| formula | symmetry | system | method | remark | result |
|---|---|---|---|---|---|
| SiF2I2/Mo5Si3(110) (Si-terminated) | - | - | rev-vdW-DF2 | this method missed its lab check | adsorption energy E_ads (negative = bound) -0.58 eV; E_f (vs. HF(g), SiH4(g), HI(g), H2(g)) -4.34 eV |
| (2×2)-O_hcp/Ru(0001) at θ_O = 0.25 | - | surface Ru atom (bonded to O and 9 Ru, and to Br of the adsorbate; 1.1 Å below the adsorbate-free surface's top heavy atom; one of 3 alike) beside reacted HBr (split into Br (on Ru) and H (on Ru)), coverage 0.99 per nm² | r2SCAN on r2SCAN+rVV10 geometries | other products may be lower | Q_Bader of Ru (ground state) 0.30 e; Ru Bader charge (core-hole state, incl. hole charge) -0.02 e |
| gas-phase reaction SiMe2Cl2 → SiMe2Cl + Cl | - | - | a collision-limit estimate on ωB97M(2)//PBE0-D3(BJ) | not checked against measurements | log10 k∞ (s⁻¹), upper bound, 200 °C -35.9; log10 k∞ (s⁻¹), upper bound, 300 °C -26.6; log10 k∞ (s⁻¹), upper bound, 400 °C -20.1 |
| HF-exposed a-HfO2 (initially 6.7 OH/nm²), HF uptake 6.7 nm⁻² | - | removal of one surface atom as H2O(g), 1.20 nm² cell | RPBE//r2SCAN+rVV10 | not checked against measurements; a rebuilt layer, which a real surface needn't reach; an upper bound; one patch of a glass that a learned potential made | lowest removal energy found among the sites, with any ligands supplied by the surface 0.44 eV |
| InGaZnO4 (IGZO) | P2/m | H-vacancy pair (H_{i}–V_{In}), Ga and Zn ordered in rows, charge -1, spin 1/2, on the In site with 6 O at a mean 2.19 Å, about Cs symmetry, nucleus: In with 6 O at 2.12 to 2.27 Å, 3.99 Å from the atom with the most spin, mean of 2 alike | HSE06 hybrid DFT | the isotropic part lacks core polarization | principal ¹¹⁵In hyperfine coupling constant of smallest magnitude -2.80 MHz; A(¹¹⁵In) principal value (second largest in magnitude) -3.50 MHz; largest-magnitude principal component of the indium-115 hyperfine interaction -3.59 MHz |
| glassy Ga2O3 | - | Ga atom (bonded to 5 O; to 4 O without the defect; 3.70 Å from the defect) at an O vacancy holding one H (charge -1; as H on metal; the missing O was bonded to 3 Ga; nearest metals Ga at 1.3 Å, Ga at 1.8 Å, Ga at 2.5 Å, Ga at 3.0 Å and Ga at 3.1 Å) | r2SCAN meta-GGA | such values missed their lab check; a learned potential made the glass; metals trap two of the electrons, and in HSE06 such forms are almost never as stable as charge +1; the sign means little, as η is near 1 | ⁷¹Ga C_Q -11.5 MHz; asymmetry ηQ of the quadrupole coupling tensor 0.97 |
| W substituting for Al at the Σ3 (112)[1-10] symmetric tilt grain boundary in CsCl-type NiAl | - | 4.98 solute atoms per nm² | r2SCAN + Landauer transport | this method missed its lab check on pure metals' clean boundaries; the solute changed the boundary's structure; may not be converged | segregation-induced change in GB specific resistance 1.12 fΩ m²; area-specific resistance 1.41 fΩ m²; mean electron reflectivity 59.7 %; Landauer G/A 0.4218 ×10¹⁵ S/m² |
| gas-phase electron-impact dissociative ionization e + GaCl2(NC4H8) → GaCl(NC4H8)⁺ + Cl + 2e | - | ligand: pyrrolidino | ωB97M-V//ωB97X-D3(BJ) | not checked against measurements | thermochemical threshold at 0 K 11.39 eV |
| the gas-phase dissociative electron attachment e⁻ + AsHEt → AsEt + H⁻ | - | - | PBE0-D3(BJ)//ωB97X-D3(BJ) | not checked against measurements | thermochemical threshold at 0 K 2.26 eV |
| gaseous Al(NH3)⁻ | - | triplet, in loosely held pieces, anion of: amminealuminium | ωB97X-D3(BJ) | - | Al-N internuclear distance 3.315 angstrom |
| CCCC dissociation (CCCC* → 2 C2*) on the Si termination of PtSi(011) (b < a < c setting) | - | - | optB88-vdW//rev-vdW-DF2 | the same calculation in rev-vdW-DF2 missed its lab check | activation energy from the adsorbed reactant 3.19 eV |
| diamond cubic silicon | - | O-N pair (O_{i}–N_{i}), charge 0, spin 1/2, about Cs symmetry, nucleus: Si with 1 N at 1.75 Å and 3 Si at 2.32 to 2.42 Å, 2.72 Å from the atom with the most spin | r2SCAN on HSE06 geometries | this charge is never the stable one | Voronoi spin population of the atom 0.024 electrons |